Computed values

Compound & System & Theory & Remark & QCC C_Q for Zn-67 [MHz] \\
\hline
InGaZnO4 in the amorphous phase & Zn atom (bonded to 4 O; 3.98 Å from the defect) at interstitial H (charge -1; as H on metal; nearest metals Ga at 1.7 Å, Zn at 1.7 Å, Zn at 2.8 Å, Ga at 3.1 Å and Zn at 3.2 Å) & HSE06 on r2SCAN geometries & such values missed their lab check; a learned potential made the glass; usually not the lowest form at this charge & -18.2 \\